Computed values

## (11-20) Co3Cu5 surface (space group R-3m), t_film = 6.2 Å
r2SCAN results
surface energy: 2.07 J/m2

## Y2ScTi3Pt3 (space group Amm2)
rVV10+SOC results
formation enthalpy: -0.79 eV atom⁻¹

## CdAc2O4 (space group Fmmm)
r2SCAN results
volume: 16.9 A^3/atom

## InGa2AlP4 (space group P3m1)
OFR2 results
calculated largest energy gap near the Fermi level: 1.175 eV
calculated electronic gap between occupied and empty levels: 1.175 eV

## TiS (space group P-6m2), substitutional aluminum on the titanium site, 1 out of 18
rev-vdW-DF2 results
density of states within about 0.4 eV of the Fermi energy: 0.400 states/eV per atom

## (010) ordered Hg0.5Zn0.5Se surface (space group Cm), t_film = 10.3 Å
HISS results
E_vac − E_VBM: 6.30 eV

## Ba3IrO6 (space group C2/m)
MACE-MPA-0 (machine-learned potential) results
remark: not the ground state
volume: 17.5 A^3/atom

## PdNi3 (space group R-3m), (10-10) surface, 4.4 Å film
HSE06 results
net magnetization: 0.80 μ_B/atom

## In5GaP2Sb4 (space group P1), Sn substituting for In (site 3 of 5), 1 in 10
HSE03 results
density of states within about 0.4 eV of the Fermi energy: 0.153 states/eV per atom

## (100) RbAgO2 surface (space group Cmcm), t_film = 4.6 Å
r2SCAN results
electron affinity: 2.16 eV

## (010) Y4N2S2Se surface (space group C2/m), t_film = 5.7 Å
HISS results
calculated electronic band gap: 2.08 eV

## Pt2NiCu3 (space group C2/m), (100) surface, 11.7 Å film
PBEsol results
vacuum work function: 4.95 eV

## Ga3N2P (space group P3m1)
r2SCAN+D3(BJ) results
density of states within about 0.4 eV of the Fermi energy: 0.052 states/eV per atom

## Ca4Cu3Zn (space group Pmm2), neutral native copper interstitial, supercell of 32 atoms
r2SCAN results
density of states within about 0.4 eV of the Fermi energy: 0.563 states/eV per atom

## MoNiAu2 (space group P4mm)
HSE12 results
calculated electronic band gap: 0.00 eV

## Ag2HgSnS2Te2 (space group C2), substitutional thallium on the mercury site, 1 out of 4
PBEsol results
remark: doubtful
total spin magnetic moment of the cell: 0.282 μB
max. atomic spin moment ms: 0.036 μB